[vdW-DF-cx] RbHI2 (space group #140): V/N = 36.7 Å3/atom
[DFT (PBEsol)] Mo3IrPt2 (space group P2/m), (100) surface, 9.7 Å film: surface energy γ = 2.71 J/m2
[HISS] Au4Cu4Ge (space group #139), (001) slab, 7.5 Å film: theoretical energy gap = 0.00 eV
[DFT (PBEsol)] CaScSb (space group #139), neutral point defect V_Sc, 30-atom cell: DOS within ~0.4 eV of E_F = 0.906 states/eV per atom
[DFT-LDA] Zr3Pt (space group #223) (remark: doubtful: it includes the strain energy of another functional's geometry): formation energy per atom = -0.59 eV/atom
[r2SCAN meta-GGA] Ba4IrCuZn2 (space group #187), (11-20) slab, 4.4 Å film: surface energy γ = 0.47 J/m2
[r2SCAN meta-GGA] Rh2NiIn3 (space group #164), (10-10) slab, 3.9 Å film (remark: doubtful): DOS within ~0.2 eV of E_F = 0.408 states/eV per atom
[DFT (PBEsol)] Sc2AgGa (space group #225), point defect Pb_Ga, 1 in 8: substitution energy E_sub = 0.44 eV
[HSE12s] CaNiSi3 (space group #107), (100) slab, 6.1 Å film: theoretical energy gap = 0.00 eV
[DFT (PBEsol)] Co2FeAl (space group #225), point defect Pd_Co, 1 in 16: lattice parameter a = 5.660 angstrom, doped-site bond distance d_avg, averaged over the 8 nearest neighbours = 2.517 angstrom, relative change in volume per atom = 1.788 %
[v2-sregTM] LiNbO3-type zinc metagermanate (space group #161): hole conductivity effective mass (directional harmonic mean) = 2.551 m_0
[optB88-vdW] HfNiGa (space group #189), (10-10) slab, 11.8 Å film (remark: doubtful: it includes the strain energy of another functional's geometry): surface energy γ = 2.30 J/m2
[rev-vdW-DF2] YHBrI (space group #187), neutral point defect V_I, 32-atom cell: mean outward displacement of first-shell atoms from the defect site = -0.042 angstrom, largest displacement of a host atom = 0.093 angstrom
[r2SCAN meta-GGA] C15 HfCr2, neutral point defect V_Cr, 24-atom cell, Hf-rich: formation energy E_f = 3.85 eV
[AM05] Al6P3As2Sb (space group #8), neutral point defect As_P (site 2 of 3), 72-atom cell, from the pure elements (remark: doubtful: it includes the strain energy of another functional's geometry): formation energy E_f = 0.18 eV
[DFT (PBEsol)] V3CoNi2Si3 (space group #156), (11-20) slab, 5.6 Å film: DOS within ~0.2 eV of E_F = 0.972 states/eV per atom